DFT-PBEsol predicts that Te-site I (I_Te) in Hf5Te4 (I4/m, #87) (1 in 12) has a density of states within about 0.4 eV of the Fermi energy of 0.528 states/eV per atom.

mBEEF gives In substituting for Pb in Ra2PbTeO6 (Fm-3m) (1 in 4) (remark: doubtful) a substitution energy of 0.4 eV.

DFT-r2SCAN gives LaSeS (Cm) an atomic volume of 28 Å³ per atom.

optPBE-vdW predicts that a neutral Fe vacancy in Cu2FeSnS4 (P-42m) (32-atom cell) has a density of states within about 0.4 eV of the Fermi energy of 0.478 states/eV per atom, a spin polarization ratio near the Fermi energy of -11.83 %, a net μ_spin per cell of 4.463 μB and a largest local spin magnetic moment μ_spin of 3.106 μB.

DFT-PBEsol gives the (11-20) surface plane of BaSn2Te3 (P-3m1, #164) (9.2 Å film) a nearest-neighbor distance averaged over all atoms of 3.027 angstrom, a slab thickness between the outermost nuclei of 7.244 angstrom and a minimum atomic pair distance r_min of 2.954 angstrom.

DFT-PBEsol gives S-site Bi (Bi_S) in Mg2AgInS4 (I-42m, #121) (5% Bi) a net μ_spin per cell of 1 μB and a largest local spin magnetic moment μ_spin of 0.270 μB.

HSE12 predicts that the (001) surface plane of alpha-gadolinium(III) sulfide (22.6 Å film) (remark: doubtful: it includes the strain energy of another functional's geometry) has a surface energy σ of 1.2 J/m^2.

DFT-HSE06 predicts that the (010) surface of Ga2Al3P3Sb2 (Imm2) (10.1 Å film) has an electron affinity χ of 4.3 eV.

DFT-HSE06 predicts that the (11-20) surface plane of SrPtAl2 (R-3m, #166) (10.8 Å film) (remark: doubtful: it includes the strain energy of another functional's geometry) has a surface energy σ of 1.1 J/m^2.

DFT-r2SCAN predicts that La2YIn3Se6 (C2/m, #12) has an average distance between Y and its 6 nearest neighbours of 2.896 angstrom and an average distance between La and its 6 nearest neighbours of 3.016 angstrom.

DFT-r2SCAN predicts that the neutral S vacancy (V_S) (next to 1 Mo and 2 Sn) in a sheet of SnWMoS6 (27-atom cell, from the pure elements) has a formation energy of 1.1 eV.

DFT-HSE06 gives the neutral F vacancy (V_F) (next to 1 La and 1 Mn) in LaMnF5 (C2/c, #15) (28-atom cell) (remark: not the ground state; doubtful: the run may have ended in a false, metastable or unconverged electronic or spin state) a net μ_spin per cell of 19 μB.

DD-r²SCANH predicts that the neutral O vacancy (V_O) (site 2 of 4) in Mg3ZnO4 (C2/m, #12) (32-atom cell) has a calculated width of the largest electronic gap close to E_F of 4.457 eV and a calculated E_LUMO − E_HOMO of 4.457 eV.

DFT-r2SCAN gives the neutral P vacancy (V_P) (next to 4 Sc, 4 Ti and 1 Zr) in ScZrTi2P2 (I4mm, #107) (30-atom cell) a density of states within about 0.4 eV of the Fermi energy of 0.723 states/eV per atom.

MS1 gives the neutral Si vacancy (V_Si) in Lu2Si2O7 (lutetium disilicate) (P41212, #92) (44-atom cell, from the pure elements) (remark: doubtful: the cell isn't fully relaxed) a formation energy of 12.5 eV.

DFT-PBEsol gives Na2LaYTe4 (P2/m, #10) an E_form of -1.3 eV per atom.